Computed values

α-cristobalite SiO₂(101) slab bearing 4.9 single silanols (≡Si-OH) per square nanometer of surface, band of the Si-O stretch of OH bonded to Si (the lower in wavenumber of 2 such; one mode per cell) at the reacting site after the step Mg-O-H* + Hf(NMe2)4 → Mg-O-Hf(NMe2)3* + HNMe2 (earlier: MgCp2 binds at O-H and loses Cp as CpH, then H2O replaces the grafted group's Cp with OH, releasing CpH), 1.6 nm² cell by rev-vdW-DF2 (remark: such values missed their lab check in r2SCAN+rVV10; the product may have lower forms) → ω_harm 885 cm-1